Calculated properties

Crystal  Space group  Case  Functional  Hole mass (harmonic mean over directions) [m_e]
Cd₂AlNS₂  Cmc2₁  on the lattice of Zn2AlNS2  r²SCAN  0.630